In3GaSe4 in P3m1, +5.4% shear strain between [1-100] and [0001] / PBE+D3(BJ) / energy relative to the unstrained structure 1.829 meV atom⁻¹ / shear stress 0.319 GPa
Rh2Au2CS in P4mm / rev-vdW-DF2 / theoretical density 11.21 g/cm³ / avg. NN distance r_NN 2.186 Å / cell length a 3.617 Å / unit-cell edge length c 7.291 Å / avg. 1NN shell distance (S site) 2.205 Å
ilmenite-type ZnTiO3 in R-3 / PBE (remark: doubtful) / electron band mass 3.36 m_0
beta-NaFeO2-type MgSiN2 / PBEsol / electron band mass 0.35 m_0
Ge3SiO8 in P2/m / PBEsol / avg. NN distance at the Ge site (6 neighbors) 1.888 Å
B2NP in R3m, no. 160, Pm ordering, 50% unlike pairs / HSE06@PBE / theoretical VBM–CBM gap 1.16 eV
In4P3As in Amm2 / r2SCAN (remark: doubtful) / total (electronic + ionic) dielectric constant 13.4
CoAg in R-3m, no. 166, without spin polarization / PBEsol / energy difference ΔE relative to the calculation started from ferromagnetic (FM) order 297.9 meV per Co atom
alpha′-Ag3In in Pm-3m / CHGNet 0.3.0 (machine-learned potential) / minimum optical phonon frequency ω_min at the Γ point (imaginary modes negative) 67.03 1/cm
MnPtNi6 in P4/mmm, no. 123, -1% [110] uniaxial strain / PBEsol / ⟨ε_⊥⟩ 0.288 %
TaMoSe4 in P-6m2, no. 187 / LDA (remark: doubtful: it includes the strain energy of another functional's geometry) / formation energy -0.76 eV/atom
TiNb3CN3 in P4/mmm, +2% biaxial strain in the (001) plane / PET-OMat-S (machine-learned potential) / energy relative to the unstrained structure 15.58 meV atom⁻¹ / average in-plane stress (tensile positive) 10.88 GPa
In3P2As in Cm, no. 8 / HSE06@PBE / theoretical VBM–CBM gap 0.92 eV
Os2AgZn4Ga in R-3m, no. 166 / PBE / theoretical density 11.60 g/cm³ / avg. NN distance r_NN 2.640 Å / cell length a 4.358 Å / unit-cell edge length c 21.40 Å / avg. NN distance at the Ag site (8 neighbors) 2.651 Å
NiAs-type BaO, (0001)-plane biaxial strain: -1% / PBE (remark: doubtful) / total (electronic + ionic) dielectric constant 28.4; vs measured: unstrained BaO (Fm-3m): static permittivity = 34 (at 248 and 333 K, 600 MHz)
KLaMg2O4 in P4/mmm, -1.5% biaxial strain in the (001) plane / PET-OMat-S (machine-learned potential) / mean atomic volume 14.6 Å^3/atom